| Crystal | Theory | Remark | Transition-state energy relative to the gas-phase reactant [eV] |
|---|---|---|---|
| the reaction MoO2I2* → MoOI2* + O* on Mo(111) | r2SCAN+rVV10//rev-vdW-DF2 | the same calculation in rev-vdW-DF2 missed its lab check; it probably has a faster way to split | -7.33 |